Q: What does r²SCAN+rVV10 give for a freestanding ZrO2 membrane with (001) faces and 12 cation layers, derived from the polar oIII polymorph (Pca2_1) (polar axis along c, 2 H2O adsorbed on each surface and 1 H⁺ transferred from the positive to the negative surface per 27 Å² cell) (remark: not checked against measurements)?
A: The cation interlayer distance d_7,8, counted from the positive polar face is 2.539 Å, the cation interlayer distance d_8,9, counted from the positive polar face is 2.540 Å, the cation interlayer distance d_9,10, counted from the positive polar face is 2.539 Å, the cation interlayer distance d_10,11, counted from the positive polar face is 2.547 Å and the cation interlayer distance d_11,12, counted from the positive polar face is 2.528 Å.

Task: estimate the r²SCAN+rVV10 result for a freestanding HfO2 membrane with (011) faces and 8 cation layers, derived from the polar oIII polymorph (Pca2_1) (polar axis ∥ c, biaxial strain ε = +3%, 1 × (OH⁻ on the +P face, H⁺ on the −P face) added per 39 Å² surface cell) (remark: not checked against measurements).
Answer: cation interlayer distance d_7,8, counted from the positive polar face 1.505 Å

Task: estimate the r²SCAN+rVV10 result for a freestanding Hf0.5Zr0.5O2 membrane with (101) faces and 8 cation layers, derived from the polar oIII polymorph (Pca2_1) (polar axis along c, alternating Hf/Zr layers, 1 F⁻ added to the positive face and 1 F substituted for O on the negative face per 1×2 cell (74 Å²)) (remark: not checked against measurements).
Answer: cation interlayer distance d_7,8, counted from the positive polar face 1.629 Å